## β-V2N (space group #162)
PBEsol results
ΔHf: -1.12 eV per atom
measured: formation enthalpy -0.9138 eV/atom (298 K)

## pseudobrookite-type CoTi2O5, (023) facet
r²SCAN results
CO adsorption energy E_ads from the exchange-correlation functional used in this trial: -0.58 eV
H2O adsorption energy E_ads from the exchange-correlation functional used in this trial: -0.71 eV
CO adsorption energy minus H2O adsorption energy with the DFT functional chosen for this attempt: 0.13 eV

## Cu24FeSn4W3S32 (space group #121)
r²SCAN results
ΔHf: -0.43 eV per atom

## BiNiO(AsO4) (space group #2)
r²SCAN+U results
modulus of rigidity: 41 GPa
Young's modulus: 104 GPa